Computed values

Q: What does r²SCAN give for a (1 0 0)-oriented Ni2 Pt1 surface (C2/m) (half a layer of Ni termination above NiPt)?
A: The surface energy γ is 2.26 J/m2.